α-cristobalite SiO2(101) with 4.9 single silanols per nm², band of the bend of OH bonded to Si (mixed with the Si-O stretch of OH bonded to Si; motion of the slab's own bonds; the lower in wavenumber of 2 such; 4 modes per cell) at the reacting site before the step Ge-O-H* + HfCl4 → Ge-O-HfCl3* + HCl (earlier: GeCl4 binds at O-H and loses Cl as HCl, then H2O replaces the grafted group's Cl with OH, releasing HCl (three times)), 1.6 nm² cell / r2SCAN+rVV10 (remark: not checked against measurements) / per-cell infrared absorption intensity for light polarized normal to the surface: 45 km/mol
rock-salt MgO with 2 Hf for Mg and 2 Mg vacancies in 16 formula units, lowest arrangement found, stress-free, space group C2/m, pseudocubic axes a ≤ b ≤ c / DFT (PBEsol) (remark: not checked against measurements) / lattice parameter a: 4.170 Å / lattice parameter b: 4.298 Å / length of lattice vector c: 4.298 Å / V_cell/Z: 19.25 Å3 / maximum deviation of the cell angles from 90°: 0.2 deg
the reaction Ir(C2H5)(CO)3* → Ir(CO)3* + C2H5* on Ir(111) / harmonic transition-state theory on rev-vdW-DF2 (remark: this method missed its lab check on barriers) / common logarithm of the rate constant of the back reaction in s⁻¹ per site, at 300 °C and unit coverages: 2.1
Al1 As1 (#216), uniaxial strain ⊥ (111), zero transverse strain / DFT (PBEsol) (remark: not checked against measurements) / ideal strength under uniaxial strain (first maximum of the true stress): 14.0 GPa / engineering strain corresponding to the ideal tensile strength: 18 %
clean MgO(100) surface, surface Mg atom (bonded to 5 O, and to O of the adsorbate; 0.1 Å above the adsorbate-free surface's top heavy atom) beside intact adsorbed AlMe2(OiPr), adsorbed at an areal density of 0.71/nm² / r2SCAN on r2SCAN+rVV10 geometries / ground-state q_Bader(Mg): 1.68 e / Bader charge on core-ionised Mg, counting the hole's positive charge: 2.29 e
amorphous La2Hf2O7, reaction La-O + H2O → La-OH + H-O of one molecule with one La-O bond, at one 2.5 Å bond picked for a low product, with the attacked La bonded to 7 O, and the leaving O to 2 Hf and 1 La at angles of 105° and 108° to the bond / r2SCAN on r2SCAN+rVV10 geometries (remark: barely checked against measurements; a learned potential made the glass; other bonds change too; probably about 0.2 eV too low, to judge by coupled cluster on molecules; the search is unsure in glasses with a metal; next to no barrier is left with zero-point energy; the attacked bond doesn't fully break) / barrier height from the molecule's lowest-energy configuration adjacent to the bond: 0.12 eV
a free-standing (110) film of 6 cation layers cut from rutile (P42/mnm) TiO2, 2×1 cell, bare, doped with 2 In for Ti and 1 O vacancy per 38 Å² cell, dopants in the second cation layer / one-shot HSE06 on r2SCAN+rVV10 orbitals and geometries (remark: the same calculation in r2SCAN+rVV10 missed its lab check) / In segregation energy relative to the film centre, negative when favourable: -0.162 eV per In
V_N near the Al₂SiO₅/GaN(0001) interface, 4.1-Å depth in GaN relative to interface 1, (0001) (Ga-polar) GaN face adjoining Al₂SiO₅, bonded to 4 Ga atoms / HSE06 hybrid DFT (remark: one site in one model; a metastable level; this method missed its lab check) / trap energy ET − Ev in GaN band-edge reference, vertical transition +3 → +2: 1.43 eV / energy gained by relaxing the defect in charge state +2 from the geometry of charge state +3: 0.98 eV / trap energy ET − Ev in GaN band-edge reference, vertical transition +2 → +3: -0.45 eV / energy gained by relaxing the defect in charge state +3 from the geometry of charge state +2: 0.90 eV / mass-weighted distortion ΔQ (+3/+2): 4.0 amu^½ Å
clean (110) surface of tungsten, C atom (in C8H10O2Ru; bonded to 3 C and Ru; one of 2 alike) of the adsorbed product of the step Ru(dmbd)(CO)3 → Ru(dmbd)(CO)2* + CO* (dmbd = 2,3-dimethylbutadiene), adsorbed at an areal density of 0.88/nm² / r2SCAN ΔSCF on r2SCAN+rVV10 geometries (remark: not checked against measurements; the product may have lower forms) / initial-state part of the C 1s shift (relative to C bonded to 3 C and Ru in gaseous Ru(dmbd)(CO)3, after adding the adsorbate-free surface's work function): 0.56 eV
Al1 Ga1 Sb2 (#115), H incorporated on the Sb sublattice, alloy with an ordered atomic arrangement / DD-RSH-CAM (remark: a charge may not be stable) / 0–0 transition energy for hole capture starting from charge state -1: 0.64 eV / structural relaxation energy after a defect of charge -1 captures a hole: 0.33 eV / ΔEb (classical, nonradiative hole capture, q = -1): 0.07 eV
loss of H⁺ and H₂O from [Pt(C₂HO₄)(H₂O)₃]⁺ to give [Pt(C₂O₄)(H₂O)₂] in water, ligand, in any protonation state: oxalate / ωB97M-V/SMD//B3LYP-D4 with 12 explicit outer waters (remark: this method missed its lab check; the method's mean absolute error on like measurements is 1.6 log units) / pKa value at 25 °C: -3.9 / standard molar Gibbs energy of reaction at 25 °C: -22.2 kJ/mol
C-type Y₂O₃, Si–Hf defect pair (Si_{Y}–Hf_{Y}), charge 0, C1 symmetry, local vibrational mode: the 3rd highest of 3 / RPBE at r2SCAN's lattice (remark: its lab check passed, but had no case like this) / mode frequency (harmonic): 686 cm⁻¹
zinc-blende GaSb (F-43m), Sb on Ga's site, net spin 0 μB at charge +2 and 1 μB at charge +1 / DD-r2SCAN + one-dimensional multiphonon theory with HSE06 coupling (remark: from an extrapolated curve; other routes probably dominate; such values missed their lab check badly, and real capture can be far faster) / σn(T = 300 K) for direct multiphonon capture of an electron at a defect of charge +2: 8.9e-19 cm²
free-standing TiO₂(110) thin film (rutile, P42/mnm, 4 cation layers), 2×1 supercell (38 Å²), on top and bottom faces alike 1 sets each of 3 O replaced by 2 N / LDA on r2SCAN+rVV10 geometries (remark: not checked against measurements; these methods wrongly put other TiO2 phases below rutile) / E_rel (ref. bulk P42/mnm rutile + free NH₃ + free H₂O, T = 0 K): 819.8 meV per cation
bare Rh(111), C atom (in C6H18HfN3; bonded to 3 H and N; C-N 1.45 Å) of the adsorbed product of the step Hf(NMe2)4 → Hf(NMe2)3* + NMe2*, coverage 1.01 per nm² / r2SCAN ΔSCF on r2SCAN+rVV10 geometries (remark: not checked against measurements; the product may have lower forms; the hole is probably overscreened in this small cell) / core-level C 1s binding-energy shift (relative to C bonded to 3 H and N in gaseous Hf(NMe2)4, a mean over 8 such atoms, after adding the adsorbate-free surface's work function): -0.14 eV / final-state (screening) part of the C 1s shift (relative to C bonded to 3 H and N in gaseous Hf(NMe2)4, a mean over 8 such atoms, after adding the adsorbate-free surface's work function): -1.70 eV
NiSi2 (Fm-3m), Ag migration by the vacancy mechanism, starting from Ag on Ni's site and a vacancy of Ni, whose lowest pair has Ag moved to Si's site, rich limits set by the pure elements or spontaneous vacancies, ignoring other compounds / optB86b-vdW on r2SCAN geometries (remark: the same calculation in r2SCAN missed its lab check; an upper bound; diffusion in real samples may be far faster) / activation energy of diffusion with equilibrium vacancies, Ni-rich: 4.51 eV / activation energy of diffusion with equilibrium vacancies, Si-rich: 3.52 eV